DFT results

Calculations on PtPd2 [P-3m1] with r2SCAN yield a DOS near E_F (about ±0.2 eV) of 1.883 states/eV per atom and a mean Fermi velocity ⟨v_F⟩ of 3.062 10⁵ m/s. With HSE12, we obtain for HfSe [P-6m2] a DOS near E_F (about ±0.2 eV) of 0.048 states/eV per atom.